| Crystal | Symmetry | Method | Largest on-site spin moment [μB] |
|---|---|---|---|
| LiVC₂O₆ | R-3 | HSE06 | 1.698 |